| crystal | symmetry | functional | DOS effective mass md* of the conduction band [mₑ] | 300 K effective density of conduction-band states NC [per cm³] | energy separation to the next conduction band of the same spin [eV] | hole eff. mass [mₑ] | hole DOS effective mass [mₑ] | valence band effective density of states Nv at 300 K [per cm³] |
|---|---|---|---|---|---|---|---|---|
| indium vanadium telluride In2VTe4 | P-3m1, #164 | r²SCAN+rVV10 | 0.81 | 1.8e+19 | 0.02 | 4.3 | 10 | 8e+20 |